First-principles data

* In4(P2S6)3 in P21/c: B3LYP (remark: it relaxed far from the starting structure) calculated band gap 2.70 eV